{"compound": "reaction Co(tmeda)Cl2* → Co(CH3N(CH2)CH2CH2N(CH3)CH3)Cl2* + H* on Si-terminated CoSi2(111) precovered with 5.4 CH3 per nm²", "system": "1.49 nm² cell, tmeda: tetramethylethylenediamine", "method": "optB88-vdW//rev-vdW-DF2", "remark": "the same calculation in rev-vdW-DF2 missed its lab check on clean surfaces' barriers; the surface itself rearranges", "activation energy (E_a) relative to the adsorbed reactant state [eV]": 1.37, "change in transition-state energy from the clean surface, with both energies relative to the gas [eV]": 0.06}
{"compound": "the aqueous cleavage of the Nb-N bond of NbO(OH)2-NHNbO(OH)2 (a cluster model of the oxidised surface of a nitride of Nb) by HF with H3O⁺", "system": "3 further explicit waters, etchant at 1 mol/L, its parts already together, a path on which the metal first binds the new group", "method": "PBE0-D3(BJ)/SMD//B3LYP-D4", "remark": "this method missed its lab check; includes the metal's uptake of water; the metal may hold too few waters; forms with a further bridge, which can be much lower, were left out", "relative Gibbs energy of TS1 (Nb-F bond forming and H transfer, 25 °C, separated reactants taken as zero) [kJ/mol]": -50.2, "ΔG of TS2 vs. separated reactants (Nb–N cleavage, 25 °C) [kJ/mol]": -72.8}
{"compound": "reaction Ru(PhEt)(chd)* → Ru(cyclo[CH2CHCHCHCHCH])(PhEt)* + H* on Ru(10-15) precovered with 5.9 NH per nm²", "system": "1.69 nm² cell, PhEt: ethylbenzene, chd: 1,3-cyclohexadiene", "method": "rev-vdW-DF2", "remark": "this method missed its lab check on clean surfaces' barriers; the barrier may be far too high, as the path may not begin at the reactant's lowest pose; the layer rearranges into a higher form than its reference, and a lower one may exist; the search may have missed a lower arrangement of the layer; the barrier may be too low, as DFT didn't follow the whole path", "E_TS relative to the gas-phase reactant [eV]": -2.28}
{"compound": "an SnS-type monolayer of SnGeSSe (Ge and S above, Sn and Se below)", "system": "in a form with the cell's two metals shifted opposite ways, on the polar form's lattice", "method": "r²SCAN+rVV10", "remark": "not checked against measurements", "ΔE vs. the polar structure [meV per 4-atom cell]": 147.63}